Calculated properties

When an indium-on-hafnium substitution in o-HfO2 (#29) is calculated with HSE, the total magnetisation (charge state 0) is 1 μ_B and the total magnetisation (charge state -1) is 0 μ_B.